Simulation summary

compound & space group & system & theory & remark & result \\
\hline
otherwise H-covered 4H-SiC(0001) with bilayer steps & - & reaction SiH4(g) → SiH3* + H* (dissociative adsorption; SiH3 goes to the C atom and H to the Si atom) at an atom of a step's edge and the lower terrace's nearest (bare C and bare Si), 2.62 nm² cell & r²SCAN+rVV10 & - & ΔE$_{ZPE}$ of the intrinsic activation barrier (adsorbed state → TS) -0.01 eV; zero-point vibrational energy (ZPVE) correction to the TS energy, relative to the separated reactants 0.01 eV; change in zero-point energy on adsorption, before reaction 0.02 eV; zero-point correction to ΔE$_{rxn}$, from the separated reactants to the product 0.15 eV \\
amorphous InGaZnO4 of low density (5.53 g/cm³) & - & O atom (bonded to 2 In and 2 Ga at 1.89 to 2.39 Å), defect-free, quenched sample 5 & r²SCAN with semicore states & such values missed their lab check; a learned potential made the glass & ¹⁷O quadrupole coupling constant (C_Q) 3.22 MHz \\
gallium phosphide GaP & F$\bar{4}$3m, no. 216 & intrinsic stacking fault (ISF) on (111), 2% in-plane biaxial compression, periodic images 44 Å apart & HSE06 on r²SCAN geometries & not checked against measurements & computed band gap of the perfect crystal 2.064 eV \\
atomic H adsorbed on Si-terminated Mo5Si3(110) & - & - & rev-vdW-DF2 & this method missed its lab check & reaction energy of formation from gaseous H$_{2}$ -0.54 eV \\
gaseous antimony triiodide (SbI3) & - & Sb atom (bonded to 3 I), isolated-molecule calculation & RPBE ΔSCF on r²SCAN+rVV10 geometries & its lab check passed, but lacked some of these elements & E$_{B}$(Sb 3d5/2) − E$_{B}$(Sb 3d5/2 of Sb bonded to 3 H in gas-phase SbH$_{3}$) 0.89 eV \\
hafnium zirconium oxide HfZrO$_{4}$ & Pc, no. 7 & Mg-N pair (Mg$_{\mathrm{Hf}}$–N$_{\mathrm{O}}$), ordered phase of the alloy, minimum-energy defect configuration at each q & HSE & not checked against measurements & change in charged-state formation energy at E$_{F}$ = VBM, q = +3, hydrostatic ΔV/V = -1.5% 140 meV; change in charged-state formation energy at E$_{F}$ = VBM, q = +3, hydrostatic ΔV/V = +1.5% -161 meV; strain-induced shift in formation energy under -2% in-plane biaxial strain on (001), q = +3, E$_{F}$ = E$_{VBM}$ 179 meV; strain-induced shift in formation energy under +2% in-plane biaxial strain on (001), q = +3, E$_{F}$ = E$_{VBM}$ -274 meV; change in defect formation energy at -1% strain under uniaxial stress along [100], charge state +3, Fermi level at the VBM 63 meV; change in defect formation energy at +1% strain under uniaxial stress along [100], charge state +3, Fermi level at the VBM -66 meV \\
clean Mo(110) & - & reaction MoO2Cl2 → MoOCl2* + O* at a full inhibitor layer of methanethiol (bound by MeSH → CH3S* + ½ H2; 7.8 per nm²), slab cell with a surface area of 1.54 nm² & optB88-vdW//r²SCAN+rVV10 & not checked against measurements & ΔE$_{r}$ for forming the adsorbed products from the non-interacting reactants -1.25 eV \\
HBr adsorbed on a freestanding MoS$_{2}$ monolayer with one S vacancy per 16 top-layer S sites & - & molecular adsorption, coverage 0.72 nm⁻² & r²SCAN+rVV10 & - & adsorbate net charge from Bader analysis -0.05 e; vacuum level shift ΔE$_{vac}$ due to adsorption 0.16 eV \\
Si(110):F with one F per top Si & - & etch step (*Si)SiF3 + F(g) → *Si• + SiF4(g) (F• breaking the last Si-Si back bond; once the site has reacted with 2 F2), A = 1.25 nm² per surface cell & r²SCAN+rVV10 & not checked against measurements & energy of reaction between the separated reactants and the separated products -5.24 eV; E(adsorbed products) − E(separated reactants) -5.61 eV; E$_{des}$ of the gaseous product 0.37 eV \\
gas-phase reaction Si(NHiPr)(OMe)3 → SiH(OMe)3 + HN=CMe2 & - & - & transition-state theory on ωB97M-V//PBE0-D3(BJ) & not checked against measurements & log10 k$_{uni}$ (s⁻¹) in the high-pressure limit at 200 °C -21.0; log10 k$_{uni}$ (s⁻¹) in the high-pressure limit at 300 °C -15.1; log10 k$_{uni}$ (s⁻¹) in the high-pressure limit at 400 °C -10.9 \\
the reaction CH3CHC(O)CHCCHCHCH* → CH3CHC(O)CHCCHCHC* + H* on Ru(0001) & - & - & r²SCAN+rVV10//rev-vdW-DF2 & the same calculation in rev-vdW-DF2 missed its lab check & activation barrier relative to the adsorbed reactant 0.28 eV \\
interstitial H near the interface of amorphous Al2O3 on amorphous InGaZnO4 & - & 0.1 Å into the amorphous Al2O3 from interface 2, bonded to 1 O at charge +1, bonded to 1 Ga at charge -1 & HISS & one site in one model; a metastable level in HSE06; the H stays a proton, with its electrons on the stack's own atoms; the same calculation in HSE06 missed its lab check & defect level (0/-1) above E$_{V}$ of a-InGaZnO$_{4}$ 3.24 eV \\
wurtzite Al$_{0.667}$Yb$_{0.333}$N, 180° domain wall, (10$\bar{1}$0) wall plane & - & zigzag IDB*, single disorder realization, 216 sites & r²SCAN+rVV10 & not checked against measurements & domain wall energy 155 mJ/m²; mean areal energy barrier for flat-wall motion over one step 371 mJ/m² \\
germanium (space group Fd-3m) with a substitutional boron concentration of 1.4×10²¹ atoms/cm³ (3.12 at.%) & - & periodic arrangement of neutral dopant atoms, undoped bulk r2SCAN cell dimensions, without spin-orbit coupling, E$_{CBM}$ evaluated at L & TASK on r²SCAN geometries & not checked against measurements & penetration of the Fermi level into the valence band of the impurity-free host with as many holes in a uniform negative background 0.540 eV \\
tungsten carbide W$_{2}$C & P$\bar{3}$1m, no. 162 & Al incorporated on the C sublattice (Al$_{\mathrm{C}}$), lowest-energy inequivalent site & RPBE on r²SCAN geometries & not checked against measurements & E$_{sol}$(Al), μ_Al = E$_{bulk}$(Al), μ$_{C}$ = E(diamond) 4.47 eV \\
Ta((CH3)3CNH)(NH3) adsorbed on N-terminated ε-TaN(10-11) & - & - & rev-vdW-DF2 & - & shortest Ta–N bond length between adsorbate and surface 2.01 Å; shortest Ta(adsorbate)–Ta(surface) bond length 2.81 Å; shortest H–Ta bond length between adsorbate and surface 2.23 Å; shortest N–Ta bond length between adsorbate and surface 2.54 Å; longest C-C bond length in the adsorbate 1.55 Å; longest Ta-N bond length in the adsorbate 2.31 Å \\
tetragonal polymorph of ZrO$_{2}$ (P42/nmc) with 6.25% of its cation sites taken by La and 6.25% by Ta & - & ε$_{xx}$ = ε$_{yy}$ = +2% referred to the polar phase's (001) plane, this phase's own lowest-energy orientation, one SQS realization, Zr$_{28}$La$_{2}$Ta$_{2}$O$_{64}$ & HSE06 on r²SCAN+rVV10 geometries & not checked against measurements; the tetragonal cell is distorted, and is tetragonal only on average & computed E$_{g}$ (counting any defect levels) 5.5 eV \\
amorphous multicomponent oxide with In, Ga and Zn cations in a mole ratio of 2:3:1 & - & Zn atom (neighbours O at 1.99, 2.04, 2.08, 2.10 and 2.11 Å; H at 1.85 Å; nearest metal Ga at 2.98 Å; 1.85 Å from the defect) at interstitial H (charge 0; as H on metal; nearest metals Zn at 1.9 Å, Zn at 1.9 Å, In at 2.8 Å, In at 3.0 Å and Ga at 3.2 Å) & r²SCAN & a learned potential made the glass; the isotropic part lacks core polarization; this form is never the stable one in HSE06 & isotropic part of the ⁶⁷Zn hyperfine interaction -42.1 MHz; principal value of A(⁶⁷Zn) with the smallest magnitude -23.7 MHz; intermediate-magnitude principal value of the ⁶⁷Zn hyperfine tensor -50.4 MHz; principal ⁶⁷Zn HFCC (largest in magnitude) -52.1 MHz \\
removal of one fluorine atom from an isolated IrF$_{3}$(OH) molecule to leave IrF$_{2}$(OH) & - & - & CCSD(T)//ωB97X-D3(BJ) & not checked against measurements & BDE at 0 K 3.68 eV \\
wurtzite ZnO & P6$_{3}$mc, no. 186 & Be incorporated on the Zn sublattice (Be$_{\mathrm{Zn}}$), BTE-RTA at 300 K, neutral defect density of 1e20 cm^-3 & HSE06 (partly with r²SCAN force constants) + T-matrix and Boltzmann transport & the same calculation in r2SCAN missed its lab check & phonon frequency at 50% cumulative lattice thermal conductivity 1.9 THz; phonon mean free path Λ corresponding to a normalized cumulative thermal conductivity of 50% 180 nm \\
*COOH → *COH + *O over Ir(111) & - & - & rev-vdW-DF2 & this method missed its lab check & activation barrier relative to the adsorbed reactant 1.76 eV \\
gaseous RuOF4 & - & name: tetrafluorooxoruthenium & CCSD(T)//ωB97X-D3(BJ) & not checked against measurements & EA (vertical) 3.30 eV \\
gas-phase dissociative ionization e⁻ + Mo(allyl)(CO) → Mo(allyl) + CO⁺ + 2 e⁻ & - & - & r²SCAN-D4//ωB97X-D3(BJ) & not checked against measurements; a ground state's spin is unsure & reaction threshold energy from thermochemistry at 0 K 15.68 eV \\
the gas-phase dissociation InHEt2⁻ → InHEt⁻ + C2H5 & - & - & ωB97M-V//ωB97X-D3(BJ) & not checked against measurements & ΔE of dissociation at 0 K 1.53 eV \\
Ru$_{65}$P$_{35}$ with an amorphous structure & - & melt-quenched, frozen ions & PBEsol + Kubo-Greenwood & the same calculation in r2SCAN missed its lab check on glasses; a learned potential made the glass & residual (temperature-independent) part of the resistivity 201 uOhm cm \\
gas-phase reaction La(Me-amd)3 + H2O → La(OH)(Me-amd)2 + HMe-amd & - & Me-amd: N,N'-dimethylacetamidinato & r²SCAN-D4//PBE0-D3(BJ) & not checked against measurements & enthalpy of reaction at 298 K 3.8 kJ/mol \\
tungsten silicide WSi$_{2}$ & I4/mmm, no. 139 & Co incorporated on the Si sublattice (Co$_{\mathrm{Si}}$) & RPBE & not checked against measurements & formation energy relative to the most stable Co site in the extreme W-rich limit, where a native defect has zero formation energy 0.00 eV; formation energy relative to the most stable Co site in the extreme Si-rich limit, where a native defect has zero formation energy 3.97 eV; relative formation energy of Co (most stable site = 0) at chemical potentials midway between the two limits 0.32 eV \\
NbNiB2 & Pnma & r2SCAN structure, axes b < a < c & r²SCAN + SOC & - & average carrier speed at the Fermi level 3.90 ×10⁵ m/s \\
H$_{2}$O adsorbed on the Rh(111) surface precovered with 9.9 × 10^14 CO/cm² & - & lateral cell area: 1.01 nm² & r²SCAN+rVV10//rev-vdW-DF2 & the same calculation in rev-vdW-DF2 missed its lab check on clean surfaces; the slab's lower magnetic state isn't used & binding energy to the surface (negative if bound) -1.02 eV; coverage-induced change in adsorption energy from the clean surface (positive if weaker) -0.38 eV \\
a-InGaO (In:Ga = 3:1) & - & Ga atom (with a share of the trapped electrons; neighbours O at 1.91, 1.94 and 2.02 Å; nearest metal In at 2.91 Å; 1.58 Å from the defect) at an O vacancy (charge 0; the missing O was bonded to 2 In and 1 Ga; nearest metals Ga at 1.6 Å, In at 2.2 Å, In at 2.6 Å, Ga at 3.0 Å and In at 3.6 Å) & r²SCAN ΔSCF & not checked against measurements; a learned potential made the glass & Ga 2p core-level binding energy shift relative to the Ga average in the defect-free film -0.36 eV \\
nonpolar layered hexagonal ZnO with its layers kept flat and 50% of its cation sites taken by Mg in unbroken chains along c & - & unstrained Zn$_{24}$Mg$_{24}$O$_{48}$ supercell & HSE06 on r²SCAN+rVV10 geometries & this method missed its lab check & computed E$_{g}$ (counting any defect levels) 3.3 eV \\
a-Si$_{3}$N$_{4}$ surface bearing 4.3 NH$_{2}$ groups and 4.3 NH groups per nm² & - & reaction C5H7O2* + H2 → Hacac + H* at a full inhibitor layer of acetylacetone (enol) (bound by Hacac + NH2* → C5H7O2* + NH3; 3.4 per nm²), lateral cell area 1.16 nm², under 10 Pa of gas & transition-state theory on HSE06-D3(BJ)//r²SCAN+rVV10 & r2SCAN+rVV10 missed its lab check on layers' densities and losses; a higher saddle may lie on the way; its edge-sharing tetrahedra may be unusually reactive; one patch of a glass that a learned potential made; the slab has a lower form & Arrhenius activation energy at 250 °C, relative to the adsorbed state 2.03 eV; log10 k$_{fwd}$ (k$_{fwd}$ in s⁻¹, adsorbed reactant) at 250 °C -9.1; log10 of the backward rate constant (s⁻¹) at 250 °C -5.9; log10 of the fraction of impinging molecules that react at 250 °C -22.0 \\